At the DFT-PBE level, the orthorhombic PtZrSi2(010) surface [Pmc21, #26] (film thickness 13.9 Å) shows a density of states within about 0.2 eV of the Fermi energy of 0.656 states/eV per atom.

At the PBEsol+D3(BJ) level, hexagonal ZnAu [P63/mmc, #194] (remark: doubtful: it includes the strain energy of another functional's geometry) shows a formation energy per atom of 0.0 eV atom⁻¹. Measurements on ZnAu (Pm-3m) find a formation enthalpy of -46.1 kJ/mol (298 K).

According to PET-OMAD-S (machine-learned potential), the rhombohedral AlScY2N4(11-20) surface [R3m, #160] (film thickness 6.6 Å) has a surface energy γ of 1.9 J/m².

According to r2SCAN+D3(BJ), TaNb3Se8 [P2/m] has a density of states within about 0.4 eV of the Fermi energy of 0.609 states/eV per atom.

According to DFT-PBE, a neutral S vacancy (site 3 of 3) in rhombohedral ordered SnS1.75Se0.25 [R3m, #160] (simulation box of 24 atoms) has a computed energy gap between occupied and unoccupied states of 0.144 eV.

At the PBE+D3 level, the trigonal ordered In0.5Ga0.5Bi(11-20) surface [P3m1, #156] (film thickness 9.4 Å) shows a CBM depth below vacuum of 3.9 eV.

At the HSE03 level, rhombohedral AlZnScO4 [R3m, #160] (at a (0001) biaxial strain of -3%, indices referred to the ordered structure's axes) shows a computed largest eigenvalue gap in the neighborhood of the Fermi level of 4.836 eV and a computed energy gap between occupied and unoccupied states of 4.836 eV.

At the PBE+D2 level, the ilmenite-type NbLiO3(0001) surface (film thickness 4.7 Å) shows a computed E_gap of 4.1 eV. In the lab, bulk NbLiO3 (R3c) shows a band gap of 4.0 eV (approximate value).

According to PBE+D3(BJ), a sheet of BiSbTe3 [P2/m] (2 layers) has a mean nearest-neighbour distance of 3.039 Å, a height difference Δz between the highest and lowest atoms of 17.60 Å and an average interlayer spacing of 10.09 Å.

According to DFT-r2SCAN, monoclinic Tl3NSeS2 [Cm, #8] has a harmonic average of the effective mass of holes over crystal directions of 0.936 m_0.

According to PET-OMat-S (machine-learned potential), tetragonal Al2InSb3 [I-4m2, #119] has an average volume per atom of 32 Å^3/atom.

According to MACE-MPA-0 (machine-learned potential), an As-for-Sn substitution in cubic PbSn3Co4Nb4 [P-43m, #215] (1-in-6 replacement) has a ΔE_sub of 0.0 eV.

According to DFT-PBE, a Co-for-Ni substitution (site 2 of 3) in monoclinic Ni3PtSi4 [Pm, #6] (-1.2% biaxial strain in the (010) plane (indexed on the ordered cell), 8.33% Co doping) has a cell length a of 5.225 Å, a unit-cell parameter b of 3.465 Å, a unit cell dimension c of 5.696 Å, a ⟨d⟩ from the doped site to its 10 NNs of 2.479 Å and a relative change in mean atomic volume of -0.254 %.

At the DFT-r2SCAN level, the tetragonal Al3Li(100) surface [I4/mmm, #139] (film thickness 12.1 Å) (remark: doubtful: it includes the strain energy of another functional's geometry) shows a surface energy γ of 1.0 J/m².

At the DFT-PBE level, the zinc-blende MgO(110) surface (film thickness 4.9 Å) shows a CBM depth below vacuum of 2.8 eV. Experimentally, MgO (Fm-3m) has an electron affinity of 1 eV.

At the DFT-PBE level, Zn substituting for Co (site 3 of 3) in Fe9Co7 [Pm-3m] (1 in 14) shows a ΔE_sub of 0.5 eV.